First-principles data

[r²SCAN+rVV10] CsLiMnTe2 [I-4m2], neutral Mn interstitial, 45-atom cell, from the pure elements (remark: not the ground state; doubtful: it includes the strain energy of another functional's geometry): E_f = 2.14 eV
[BLYP] Cl6CsTc [R-3m, no. 166] (remark: doubtful: the average over energy may be far from the value at the Fermi level itself, and can even change the other way): D(E) averaged from about 0.4 eV below to about 0.4 eV above EF = 0.981 states/eV per atom
[PBEsol] In3Rh2Sc3 [P-62m, no. 189]: atomic volume = 19.2 Å3/atom
[WC] BaMg2S3 [Immm, no. 71], (010) surface, slab thickness = 10.3 Å: ionisation energy = 4.66 eV
[PBEsol] C3Ta2TiV [R3m, no. 160], Si incorporated on the C sublattice (next to 3 Ta and 3 V), substitution level 1/12: ΔE_sub = 1.94 eV
[PBEsol] CoPdSb2 [P-3m1, no. 164], (10-10) surface, slab thickness = 13.7 Å: γ_surf = 1.02 J m-2
[r2SCAN] O3SnSr [R-3c, no. 167], Ag incorporated on the Sr sublattice, 12.5% Ag-doped: cell length a = 5.734 angstrom, c-axis lattice parameter = 13.90 angstrom, doped-site bond distance d_avg, averaged over the 3 nearest neighbours = 2.392 angstrom, change in average atomic volume = -0.567 %
[PBEsol] Ga2AlP3 [I-4m2]: mean electronic dielectric constant ε∞ = 9.828, static refractive index n(0) averaged over directions = 3.135
[PBEsol+DMFT] LaFeAl2O6 [R3], F substituting for O (site 1 of 2), 16.7% F (remark: not the ground state): largest paramagnetic-state d-shell local moment at long times = 3.869 μ_B, largest instantaneous d-shell magnetic moment = 3.887 μ_B
[MS-B86bl] Al2C2Ti3V [P-3m1, no. 164] (remark: doubtful: it includes the strain energy of another functional's geometry): formation energy = -0.69 eV/atom
[PBEsol] BaNiGe2 [R-3m]: atomic volume = 21.4 Å3/atom
[HSE06] La2AsTe [Pmmn]: Debye temperature from elastic wave velocities = 248.4 K